## tetragonal SrCaTi2N4 (space group No. 99), C_N center (site 3 of 3), 1 out of 16
DFT (r2SCAN) results
lattice constant c: 7.629 Å
mean distance from the doped site to its 4 nearest neighbours: 2.059 Å
change in volume per atom: 0.514 %

## MnRuFeAl (space group R3m), neutral Fe vacancy, 32-atom cell
SCAN+rVV10 results
remark: doubtful
density of states within about 0.4 eV of the Fermi level: 0.618 states/eV per atom
spin polarisation near the Fermi level: -5.42 %
net spin moment of the cell: 1.151 μB
largest spin moment on one atom: 3.062 μB